orthorhombic Ba₂CoCu₂LaO₇ (space group Pmmm) by r2SCAN+U → incompressibility 120 GPa
orthorhombic Cu₂KNbSe₄ (space group Ama2) by r2SCAN+rVV10 → electron occupation of the 3p subshell per potassium atom 6.0, band center ε_3p − E_VBM of occupied K states -14.14 eV, electron occupation of the 3d subshell per copper atom 9.7, band center ε_3d − E_VBM of occupied Cu states -2.31 eV, electron occupation of the 4d subshell per niobium atom 4.2, electron occupation of the 4p subshell per selenium atom 4.6
rhombohedral H₆K₂O₆Zr (space group R3̄) by r2SCAN meta-GGA → conduction-band effective mass parallel to the ab plane 6.0 m0, electron effective mass along the c axis 3.0 m0
monoclinic Ba₃PtZn₃ (space group C2/m) by r2SCAN meta-GGA → average volume per atom 30.6 A^3/atom
monoclinic CuO₉P₂Zn₃ (space group C2/m) by r2SCAN meta-GGA (remark: elastically unstable) → elastic constant C44 2.4 GPa, elastic constant C55 39.9 GPa, elastic constant C66 -18.3 GPa, elastic constant C15 3.9 GPa, elastic constant C25 -1.9 GPa, elastic constant C35 -3.6 GPa
Pt6CuSn (space group P4/mmm) by r2SCAN meta-GGA → perceptual lightness L* 84, a* (CIELAB colour) -1, color parameter b* 3, C* 4
trigonal Al₈Hf₃Sc (space group P3m1) by r2SCAN meta-GGA → density of states at the Fermi level with spin-orbit coupling 0.41 per eV per atom, binding energy per atom relative to free atoms (SOC included) 4.74 eV/atom
Sr2AgAs (space group Amm2) by r2SCAN+rVV10 → imaginary part of the interband dielectric function at 3 eV 8.6, imaginary part of the interband dielectric function at 5 eV 5.5